First-principles data

Calculations on 20 µm of 3C-Ga3InN4, doped to 2e15 cm⁻³ with Band-to-band tunnelling model with HSE06 gap and PBE momentum matrix elements yield a log10 of the tunnelling current at breakdown of -10.6 A/cm².
As measured, BeO (P63mc) has a formation enthalpy of -610.9 kJ/mol (298 K). Calculations on BeO in Pbam with r²SCAN+rVV10 yield an energy of formation of -3.00 eV/atom.
With DFT-r2SCAN, we obtain for spinel HgAl2S4 a net moment of 0.00 μB/atom.
With PET-OMat, on slabs that it relaxed and DFT didn't, we obtain for Al1 F6 Sc1 in R-3, no. 148 a mean surface energy of the equilibrium shape, from slabs that a learned potential alone relaxed of 0.68 J/m², a share of the equilibrium shape on its main form of face, from slabs that a learned potential alone relaxed of 64 %, a flatness of the equilibrium shape, from slabs that a learned potential alone relaxed of 1, an elongation of the equilibrium shape, from slabs that a learned potential alone relaxed of 1 and a sphericity of the equilibrium shape, from slabs that a learned potential alone relaxed of 0.91.
With r²SCAN+rVV10, we obtain for Ba1 Ni2 Si2(105) surface in I4/mmm, no. 139 (spin-unpolarized) (remark: perhaps lowered by a distortion) a surface energy of 1.17 J/m2.
With PBEsol, we obtain for BN: monolayer hexagonal BN with 2 C and 1 Si added, and 1 B and 1 N removed, structure 67250f an energy from the start of -0.25 eV.
With r²SCAN+rVV10, we obtain for Br2 La2 P1 in P-3m1, no. 164 an energy of formation of -2.07 eV/atom.
With r²SCAN+rVV10, we obtain for Cd1 Ga1 I3(0001) surface in R-3, no. 148 an ionization energy of 5.81 eV.